Task: estimate the HSE06 result for interstitial Fe in 4H-SiC (P63mc) (4H polytype, charge -1, spin 1/2, about C1 symmetry, nucleus: C with 4 Si at 1.80 to 2.03 Å and 1 Fe at 1.98 Å, 1.98 Å from the atom with the most spin).
Answer: ¹³C isotropic hyperfine parameter a$_{iso}$ -4.88 MHz, dipolar part of the ¹³C hyperfine interaction, (A∥ − A$_{iso}$)/2 4.28 MHz, integrated spin magnetization in the atom's Voronoi volume 0.048 electrons and l = 1 component of the spin population in the atom's PAW sphere 0.026 electrons